Simulation summary

MACE-MPA-0 (machine-learned potential) run on Cd3HgS3Se in Cm finished: formation energy = -0.52 eV per atom
HSE run on IrGa2O6 in Pnnm (remark: doubtful: it includes the strain energy of another functional's geometry) finished: formation energy = -1.14 eV per atom
PBEsol+SOC run on Sn3Pb in I-42d finished: formation energy = 0.02 eV per atom
MACE-MPA-0 (machine-learned potential) run on Sc4IrCu2Zn in R-3m finished: formation energy = -0.52 eV per atom
SevenNet-l3i5 (machine-learned potential) run on Ba5As2 in C2/c finished: formation energy = -0.85 eV per atom
r²SCAN+SOC run on PdPtGe in I-4m2 (remark: doubtful: it includes the strain energy of another functional's geometry) finished: formation energy = -0.43 eV per atom
MS2 run on ordered AgCl0.5Br0.5 in I-42d (remark: doubtful: it includes the strain energy of another functional's geometry) finished: formation energy = -0.31 eV per atom
GGA-PBEsol run on Mg4Sc5Rh in P4/mmm finished: formation energy = -0.21 eV per atom